DFT results

BeP2N4 (space group R-3) | r2SCAN meta-GGA | formation energy per atom -0.85 eV per atom
F4LiOTa (space group Cc, No. 9) | r2SCAN meta-GGA | formation energy per atom -3.38 eV per atom
AuHgMg4 (space group Pmc2_1, No. 26) | r2SCAN meta-GGA | formation energy per atom -0.37 eV per atom
CrHg3O6 (space group R3m, No. 160), treated as non-magnetic | r2SCAN+rVV10 | formation energy per atom -0.98 eV per atom
Cl12Cs3Ge3Sb (space group R3m, No. 160) | r2SCAN+rVV10 | formation energy per atom -1.47 eV per atom
Y2C2I (space group C2/m) | r2SCAN+rVV10 | formation energy per atom -0.83 eV per atom
Ga3S4 (space group Pnnm, No. 58) | r2SCAN meta-GGA | formation energy per atom -0.78 eV per atom
Pd3InBiSe2 (space group R-3m) | r2SCAN meta-GGA | formation energy per atom -0.40 eV per atom
CdF3Na (space group Cmcm, No. 63) | r2SCAN meta-GGA | formation energy per atom -2.64 eV per atom
AgOSbTh (space group P4/nmm, No. 129) | r2SCAN meta-GGA | formation energy per atom -1.90 eV per atom
CaFeO2 (space group P-421m) | HSE06 hybrid DFT | formation energy per atom -2.27 eV per atom
GaSbO4 (space group I41md) | HSE06 hybrid DFT | formation energy per atom -1.64 eV per atom